Simulation summary

DFT-r2SCAN predicts that an O atom (bonded to 2 In and 2 Zn; 3.25 Å from the defect) at an O vacancy holding one H (charge -1; as H on metal; the missing O was bonded to 2 In, 1 Ga and 1 Zn; nearest metals Zn at 1.7 Å, Ga at 1.7 Å, In at 2.0 Å, In at 2.3 Å and Zn at 3.2 Å) in a-InGaZnO4 (cooling rate 3 K/ps) (remark: not checked against measurements; a learned potential made the glass; it may ionize in a larger cell; metals trap two of the electrons, and in HSE06 such forms are almost never as stable as charge +1; without the cell's charged background, about 0.2 eV higher per unit of positive charge; with the core hole its sign may differ) has an initial-state O 1s binding-energy shift (relative to its element's mean in the defect-free film) of 0.10 eV and an initial-state O 1s binding-energy shift (relative to the same atom without the defect) of -0.23 eV.